| crystal | system | method | remark | result |
|---|---|---|---|---|
| amorphous indium gallium oxide with an atomic In:Ga ratio of 1:2 | Ga atom (bonded to 5 O; 2.86 Å from the defect) at an O vacancy holding one H (charge +1; as H on metal; the missing O was bonded to 3 Ga; nearest metals Ga at 1.9 Å, Ga at 1.9 Å, Ga at 2.6 Å, In at 3.2 Å and Ga at 3.3 Å) | HSE06 on r2SCAN geometries | such values missed their lab check; a learned potential made the glass | ⁷¹Ga C_Q 16.4 MHz |
| amorphous indium gallium oxide with an atomic In:Ga ratio of 1:5 | Ga atom (bonded to 4 O; 3.38 Å from the defect) at an O vacancy (charge +2; the missing O was bonded to 1 In and 2 Ga; nearest metals Ga at 2.4 Å, Ga at 2.6 Å, In at 2.6 Å, In at 3.0 Å and Ga at 3.1 Å) | HSE06 on r2SCAN geometries | such values missed their lab check; a learned potential made the glass; includes a lasting rearrangement of the glass | ⁷¹Ga C_Q -14.5 MHz |
| amorphous gallium zinc oxide with an atomic Ga:Zn ratio of 2:1 | Ga atom (bonded to 4 O at 1.83 to 1.89 Å) (the lower in coupling of 2 such), quenched, defect-free, sample ID 3 | r2SCAN with semicore states | such values missed their lab check; a learned potential made the glass; the sign means little, as η is near 1 | ⁷¹Ga C_Q -14.2 MHz |
| non-crystalline Ga₂O₃ | Ga atom (bonded to 5 O; 3.84 Å from the defect) at interstitial H (charge -1; as H on metal; nearest metals Ga at 1.5 Å, Ga at 2.6 Å, Ga at 2.6 Å, Ga at 2.7 Å and Ga at 3.4 Å) | r2SCAN | such values missed their lab check; a learned potential made the glass; usually not the lowest form at this charge | ⁷¹Ga C_Q 23.2 MHz; electric field gradient asymmetry parameter 0.79 |
| amorphous In-Ga-Zn oxide (In:Ga:Zn = 1:4:1) | Ga atom (bonded to 4 O; to 6 O without the defect; 3.99 Å from the defect) at interstitial H (charge -1; as a hydroxyl; nearest metals Ga at 2.5 Å, In at 2.7 Å, In at 2.8 Å, In at 3.2 Å and Ga at 3.2 Å) | r2SCAN | such values missed their lab check; a learned potential made the glass; metals trap two of the electrons, and in HSE06 such forms are almost never as stable as charge +1 | ⁷¹Ga C_Q 25.2 MHz; electric field gradient asymmetry parameter 0.85 |
| amorphous In-Ga-Zn oxide (In:Ga:Zn = 3:2:1) | Ga atom (bonded to 5 O at 1.84 to 2.00 Å), defect-free, quenched sample 6 | r2SCAN with semicore states | such values missed their lab check; a learned potential made the glass | ⁷¹Ga C_Q -17.3 MHz |
| amorphous gallium zinc oxide with an atomic Ga:Zn ratio of 5:1 | Ga atom (bonded to 5 O; 3.40 Å from the defect) at an O vacancy holding two H (charge 0; as two H on metals; the missing O was bonded to 3 Ga; nearest metals Ga at 1.9 Å, Ga at 2.1 Å, Ga at 2.6 Å, Ga at 3.0 Å and Ga at 3.4 Å) | HSE06 on r2SCAN geometries | such values missed their lab check; a learned potential made the glass | ⁷¹Ga C_Q -11.7 MHz |
| amorphous In-Ga-Zn oxide (In:Ga:Zn = 1:2:1) | Ga atom (bonded to 4 O; 3.46 Å from the defect) at interstitial H (charge -1; as H on metal; nearest metals Zn at 1.6 Å, Zn at 1.8 Å, Zn at 2.9 Å, In at 3.3 Å and Ga at 3.5 Å) | HSE06 on r2SCAN geometries | such values missed their lab check; a learned potential made the glass; usually not the lowest form at this charge; includes a lasting rearrangement of the glass | ⁷¹Ga C_Q 15.5 MHz |
| amorphous 2:3:1 indium-gallium-zinc oxide | Ga atom (bonded to 5 O; 3.28 Å from the defect) at an O vacancy (charge 0; the missing O was bonded to 2 In and 1 Ga; nearest metals Ga at 1.5 Å, In at 2.4 Å, In at 2.5 Å, Zn at 2.9 Å and Ga at 2.9 Å) | r2SCAN | such values missed their lab check; a learned potential made the glass | ⁷¹Ga C_Q 21.3 MHz; electric field gradient asymmetry parameter 0.07 |
| amorphous InGaZnO4 of low density (5.24 g/cm³) | Ga atom (bonded to 4 O; 3.54 Å from the defect) at an O vacancy holding one H (charge -1; as H on metal; the missing O was bonded to 2 In and 1 Zn; nearest metals In at 1.5 Å, In at 1.8 Å, Zn at 2.1 Å, Ga at 3.3 Å and Zn at 3.5 Å) | r2SCAN | such values missed their lab check; a learned potential made the glass; it may ionize in a larger cell; metals trap two of the electrons, and in HSE06 such forms are almost never as stable as charge +1 | ⁷¹Ga C_Q -21.3 MHz; electric field gradient asymmetry parameter 0.77 |
| amorphous gallium zinc oxide with an atomic Ga:Zn ratio of 1:2 | Ga atom (bonded to 4 O; 3.19 Å from the defect) at interstitial H (charge +1; as a hydroxyl; nearest metals Zn at 2.4 Å, Zn at 2.4 Å, Zn at 2.4 Å, Ga at 2.6 Å and Zn at 2.8 Å) | r2SCAN | such values missed their lab check; a learned potential made the glass; includes a lasting rearrangement of the glass | ⁷¹Ga C_Q -18.9 MHz; electric field gradient asymmetry parameter 0.41 |
| amorphous 1:3:6 indium-gallium-zinc oxide | Ga atom (bonded to 4 O at 1.80 to 1.94 Å), quenched, defect-free, sample ID 6 | LAK on r2SCAN geometries | such values missed their lab check; a learned potential made the glass; the sign means little, as η is near 1 | ⁷¹Ga C_Q 24.6 MHz |
| amorphous gallium zinc oxide with an atomic Ga:Zn ratio of 1:5 | Ga atom (bonded to 4 O; 3.65 Å from the defect) at interstitial H (charge -1; as H on metal; nearest metals Zn at 1.6 Å, Zn at 1.8 Å, Zn at 3.1 Å, Zn at 3.2 Å and Ga at 3.3 Å) | r2SCAN | such values missed their lab check; a learned potential made the glass; usually not the lowest form at this charge | ⁷¹Ga C_Q 11.4 MHz; electric field gradient asymmetry parameter 0.46 |